{"compound": "YbSbO4", "space_group": "I41/amd", "method": "r²SCAN", "electron effective mass [m_e]": 0.38}
{"compound": "Mg2Ta2O7", "space_group": "C2/m", "system": "uniaxially strained by -1% along [100]", "method": "r²SCAN", "electron effective mass [m_e]": 1.81}
{"compound": "CS2", "space_group": "Cmce", "system": "at 0.5 GPa", "method": "r2SCAN+D3(BJ)", "remark": "doubtful", "electron effective mass [m_e]": 1.35}
{"compound": "ordered Ga0.5Al0.5N", "space_group": "Cm", "system": "ε_biax = +1.5% in the (100) plane", "method": "GLLB-SC", "electron effective mass [m_e]": 0.25}